[PBEsol on r²SCAN geometries] scandium trialuminide (space group Pm-3m, no. 221), shear displacement of 1/6[11-2] across the (111) slip plane, d = 2.36 Å between the atomic planes on either side of the cut (remark: not checked against measurements): γ_us (normal relaxation only) = 571 mJ/m², generalized stacking fault energy (GSFE) at the end of the slip path, relaxed only normal to the fault plane = 522 mJ/m²
[PBEsol on r²SCAN geometries] indium arsenide (space group F-43m, no. 216), shear displacement of 1/2[1-10] across the (111) slip plane, shuffle set, 3% compressive strain normal to the slip plane, including work against the constant normal stress (remark: not checked against measurements): γ_us (normal relaxation only) = 724 mJ/m²
[LDA on r²SCAN geometries] tungsten disilicide (space group I4/mmm, no. 139), [100](010) slip, d = 1.61 Å between the atomic planes on either side of the cut (remark: not checked against measurements): γ_us (normal relaxation only) = 2488 mJ/m²
[LDA on r²SCAN geometries] palladium (space group Fm-3m, no. 225), shear displacement of 1/6[11-2] across the (111) slip plane, next to a pre-existing ISF, as in twin formation (remark: not checked against measurements): unstable stacking fault energy γ_usf relative to the perfect crystal, relaxed only along the fault normal = 348 mJ/m², GSFE at full slip relative to the perfect crystal, out-of-plane relaxation only = 175 mJ/m²
[LDA on r²SCAN geometries] BeCu (space group Pm-3m, no. 221), shear displacement of 1/2[1-11] across the (110) slip plane (remark: not checked against measurements): unstable stacking fault energy γ_usf with in-plane relaxation also allowed = 752 mJ/m²
[r²SCAN] TaSi2 (space group P6222), slip by 1/3[11-20] on (0001), between atomic planes 2.19 Å apart (remark: not checked against measurements): γ_us (normal relaxation only) = 2248 mJ/m², normalised shear displacement at the peak of the γ-line, out-of-plane relaxation only = 0.25, ideal shear strength (atoms relaxed only normal to the slip plane) = 27.13 GPa
[r²SCAN] rhodium (space group Fm-3m, no. 225), shear displacement of 1/6[11-2] across the (111) slip plane, ε_xx = ε_yy = +2%, with x and y in the plane (remark: not checked against measurements): γ_us (normal relaxation only) = 482 mJ/m², normalised shear displacement at the peak of the γ-line, out-of-plane relaxation only = 0.55, ideal shear strength (atoms relaxed only normal to the slip plane) = 8.83 GPa, generalized stacking fault energy (GSFE) at the end of the slip path, relaxed only normal to the fault plane = 210 mJ/m²
[HSE06 on r²SCAN geometries] BeSe (space group F-43m), slip by 1/2[1-10] on (110) (remark: not checked against measurements): γ_us (normal relaxation only) = 1601 mJ/m²
[r²SCAN] silicon carbide (space group F-43m, no. 216), shear displacement of 1/2[1-10] across the (111) slip plane, cut between bilayers, i.e. shuffle set (remark: not checked against measurements): unstable stacking fault energy γ_usf with in-plane relaxation also allowed = 3808 mJ/m², fraction of the full slip at which the generalized stacking fault energy peaks, also relaxed laterally = 0.5
[r²SCAN] indium phosphide (space group P6₃mc, no. 186), shear displacement of 1/3[1-100] across the (0001) slip plane, cut through the narrowly spaced double layer, i.e. the glide set (remark: not checked against measurements): γ_us (normal relaxation only) = 1099 mJ/m², normalised shear displacement at the peak of the γ-line, out-of-plane relaxation only = 0.5, ideal shear strength (atoms relaxed only normal to the slip plane) = 14.97 GPa, generalized stacking fault energy (GSFE) at the end of the slip path, relaxed only normal to the fault plane = -8.4 mJ/m²
[LDA on r²SCAN geometries] zinc selenide (space group F-43m, no. 216), shear displacement of 1/2[1-10] across the (111) slip plane, shuffle set, 2% biaxial compressive strain in the slip plane (remark: not checked against measurements): γ_us (normal relaxation only) = 816 mJ/m²
[PBEsol on r²SCAN geometries] titanium dioxide (space group P4₂/mnm, no. 136), [001](010) slip, d = 0.90 Å between the atomic planes on either side of the cut (remark: not checked against measurements; the crystal is soft or unstable, so it depends on the cell's height): γ_us (normal relaxation only) = 1759 mJ/m²
[LDA on r²SCAN geometries] nickel disilicide (space group Fm-3m, no. 225), [100](001) slip, d = 1.35 Å between the atomic planes on either side of the cut (remark: not checked against measurements): γ_us (normal relaxation only) = 1628 mJ/m²
[r²SCAN] silicon (space group Fd-3m, no. 227), shear displacement of 1/6[11-2] across the (111) slip plane, glide set, electron-doped to 10×10²⁰ e⁻/cm³ (remark: not checked against measurements): γ_us (normal relaxation only) = 1929 mJ/m², normalised shear displacement at the peak of the γ-line, out-of-plane relaxation only = 0.5, ideal shear strength (atoms relaxed only normal to the slip plane) = 29.31 GPa, generalized stacking fault energy (GSFE) at the end of the slip path, relaxed only normal to the fault plane = 66.2 mJ/m²
[HSE06 on r²SCAN geometries] aluminum arsenide (space group F-43m, no. 216), shear displacement of 1/2[1-10] across the (111) slip plane, shuffle plane, 3% tension along the slip-plane normal, work done against that constant stress included (remark: not checked against measurements): unstable stacking fault energy γ_usf with in-plane relaxation also allowed = 1166 mJ/m²
[RPBE on r²SCAN geometries] iridium monosilicide (space group Pnma, no. 62), [010](001) slip, spacing of the two atomic layers either side of the cut: 0.80 Å, lattice constants in the order b < a < c (remark: not checked against measurements): γ_us (normal relaxation only) = 2514 mJ/m²